DFT results

Ag2 Ba1 (P6/mmm) by r²SCAN => net magnetization 0.00 μB per atom
K1 Na1 O4 S1 (I-4) by HSE => computed E_gap 6.73 eV
magnesium cobaltite (Fd-3m) by r²SCAN => formation enthalpy -1.84 eV per atom
Ac1 La1 O8 Ta2 (I-4) by HSE => computed E_gap 6.47 eV